Computed values

When Pt4Si3Ge [#6] is calculated with PBEsol, the average distance between Si and its 8 nearest neighbours is 2.618 Å and the average distance between Ge and its 8 nearest neighbours is 2.655 Å.